DFT results

According to r²SCAN, Er2CF2 [P-3m1] has an electron effective mass of 0.54 m0.
According to r²SCAN, SrPdP [I4_1md] has a plasma energy ħω_p of 3.86 eV, a root-mean-square Fermi velocity of 5.57 ×10⁵ m/s, a figure of merit ρ0λ of 18.6 ×10⁻¹⁶ Ω m², a minimum plasma frequency of 3.50 eV, a largest principal plasma frequency of 4.03 eV and a resistivity scaling figure of merit ρλ for the best axis of 16.6 ×10⁻¹⁶ Ω m².
According to r²SCAN, Ba2RhPtIn4 [Amm2] has a reflectance at a wavelength of 450 nm of 48 %, a reflectance at a wavelength of 550 nm of 48 %, a reflectance at a wavelength of 633 nm of 51 % and a reflectance at a wavelength of 650 nm of 52 %.
According to r²SCAN+rVV10, Fr2PaCl6 [P-3m1] has a magnetic polarization J of 0.039 T.